First-principles data

## Si₀.₅Ge₀.₅(100)-(2×1) with the dangling bond of every dimer atom saturated by one H, surface Ge atom (bonded to H, Si and Ge, and to C of the adsorbate; 0.1 Å above the adsorbate-free surface's top heavy atom) beside intact adsorbed CH2, surface coverage 0.82 nm⁻²
r²SCAN ΔSCF on r²SCAN+rVV10 geometries results
remark: one random arrangement of the alloy; partly dissociated, with a bond stretched by over 18%; a 3p hole stands in for the 3d one; at best metastable, as a reacted form is lower; a bond of the surface opens
initial-state term of ΔE_B(Ge 3d5/2) relative to the substrate line: 0.09 eV
final-state contribution to the Ge 3d5/2 core-level shift relative to the substrate peak: 0.36 eV